RuCo2Hf3 (space group P4/mmm) / DFT (r2SCAN) / on-site magnetic moment m_Co: 1.45 Bohr magnetons
Bi2PdRhSr (space group P21/m) / r²SCAN+rVV10 / Sr 4d PDOS at EF (states/eV/Sr atom): 0.32 / Rh 4d PDOS at EF (states/eV/Rh atom): 0.79 / Pd 4d PDOS at EF (states/eV/Pd atom): 0.22 / Bi 6s PDOS at EF (states/eV/Bi atom): 0.040 / Bi 6p PDOS at EF (states/eV/Bi atom): 0.44
Au2Ca6NS (space group P21/c) / r²SCAN+rVV10 / absolute value of the nuclear quadrupole coupling constant of sulfur: 0.765 MHz / highest S NQR frequency: 0.413 MHz
VNbSr2O6 (space group C2/m) / r²SCAN+U / mh* (∥ c): 2.4 m₀ / hole mass along the a-axis: 6.2 m₀ / hole effective mass along the b axis: 9.1 m₀
Ga3IrCo2Hf3 (space group P-62m) / DFT (r2SCAN) / per-atom electron population of the occupied Hf(5d) states: 3.1 / occupied Hf 5d band center relative to the Fermi level: -2.51 eV / per-atom electron population of the occupied Co(3d) states: 7.8 / occupied Co 3d band center relative to the Fermi level: -1.93 eV / per-atom electron population of the occupied Ir(5d) states: 8.0 / occupied Ir 5d band center relative to the Fermi level: -3.22 eV
(NH4)2Si(NH3)S3·2NH3 (space group P-1) / r²SCAN+rVV10 / per-atom electron population of the occupied S(3p) states: 4.9 / normalized first moment of the occupied S 3p projected density of states about the VBM: -1.25 eV
AlMn3 (space group I4/mmm) / DFT (r2SCAN) / ε′(633 nm): 3.0 / imaginary relative permittivity (2nk) at 633 nm: 21
VAlCsF6 (space group Imma) / hybrid DFT (HSE06) / calculated lowest direct bandgap: 3.54 eV
LaSF (space group P63/mmc) / DFT (r2SCAN) / E_form: -3.35 eV per atom
ZrKRbF6 (space group P-31c) / DFT (r2SCAN) / per-atom electron population of the occupied F(2p) states: 5.6 / normalized first moment of the occupied F 2p projected density of states about the VBM: -0.79 eV
MgY2La5 (space group Fmm2) / DFT (r2SCAN) / shortest Y–Mg bond length: 3.40 Å / NN La–La separation: 3.41 Å
AlAg2Pd3 (space group Cmmm) / DFT (r2SCAN) / Pd 4d PDOS at EF (states/eV/Pd atom): 0.15 / Ag 4d PDOS at EF (states/eV/Ag atom): 0.051 / Al 3p PDOS at EF (states/eV/Al atom): 0.33
K2BaS2O8 (space group R-3m) / DFT (r2SCAN) / main component Vzz of the EFG tensor at K: 0.65 ×10²¹ V/m² / K quadrupolar asymmetry parameter ηQ: 0.00 / absolute value of the nuclear quadrupole coupling constant of potassium: 0.943 MHz / highest K NQR frequency: 0.471 MHz / main component Vzz of the EFG tensor at Ba: -13.8 ×10²¹ V/m² / Ba quadrupolar asymmetry parameter ηQ: 0.00
InPt7Ca2P3 (space group I-4m2) / DFT (r2SCAN) / calculated bandgap: 0.00 eV
GdInTeO6 (space group P312) / DFT (r2SCAN) / cell volume per atom: 13.5 Å^3/atom
Sn2CuMgAs4 (space group I-4) / r²SCAN+rVV10 / ρλ along the worst axis: 26.7 ×10⁻¹⁶ Ω m²